- Co (P63/mmc), free-standing 0.74 nm thick (11-20) film, 6 atomic layers: PBEsol (remark: not checked against measurements) energy ΔE above the bulk crystalline phase (T = 0 K) 0.517 eV atom⁻¹, excess energy normalized by the nominal surface area at 0 K 2.95 J/m2